Computed values

## Zr₂Zn₃Al₃ (Pmmm), biaxial ε_∥ = +1.5%, (100) plane
r²SCAN results
volume: 17.0 Å³ per atom

## B₂SbAs (P4̄m2)
MACE-MPA-0 (machine-learned potential) results
volume: 16.1 Å³ per atom

## Cd4Hg2SeTe5 (Cm), at 1 GPa
PET-OMat-S (machine-learned potential) results
volume: 34.5 Å³ per atom

## Ti₃Ni₄Ge₄ (Immm), biaxial ε_∥ = -0.5%, (001) plane
PET-OMat-S (machine-learned potential) results
volume: 13.9 Å³ per atom

## MnPt7Si2 (I4/mmm), -1% uniaxial strain along [001]
PBEsol results
volume: 15.0 Å³ per atom

## PdSiS (Pca21)
HSE06 results
volume: 16.1 Å³ per atom

## PbRuO₃ (P2₁/m), under 2 GPa pressure
HSE06+D3 results
volume: 12.8 Å³ per atom

## FeCo₃Ni₄ (Immm)
EAM (force field) results
volume: 11.1 Å³ per atom